RPBE-D3(0) on r²SCAN+rVV10 geometries predicts that one HCl molecule on free-standing graphene with a six-atom pore (one ring) (dissociative chemisorption state) (remark: one such state, which may not be the lowest) has a size of the largest atomic moment that opposes the main one (in its PAW sphere) of 0.51 μB and a size of the largest atomic moment (in its PAW sphere) of 0.51 μB.